Calculated properties

Na2Pb3S4 (C2/c) / r2SCANh / ΔH$_f$ -0.8 eV/atom
NiScP (Pnma) / r2SCAN / total magnetic moment per atom 0.0 μ_B/atom
CaLiP (Pnma) / AFQMC on cohesion (with the RPA's size correction) / cohesive energy from auxiliary-field quantum Monte Carlo 3.48 eV/atom / relative correlation contribution to the cohesive energy 37.9 %
scheelite-type barium molybdate / DD-RSH-CAM with spin-orbit coupling / calculated VBM–CBM gap 7.4 eV; vs experiment: optical gap 4.3 eV (scheelite, powder, solid-state synthesis at 900 C, crystallite size 154 nm, UV-Vis absorption)
AlCdSbTe (R3m) / r2SCAN / bulk elastic modulus 47 GPa
AlYTb (Pnma), spin-restricted / r2SCAN / bulk elastic modulus 56 GPa
Fe10O11 (P-1) / r2SCAN+U / volume per atom 10 Å³ per atom
CoC$_2$PO$_4$NH$_6$ (P$\bar{1}$) / r2SCAN+rVV10 / ΔH$_f$ -1.0 eV/atom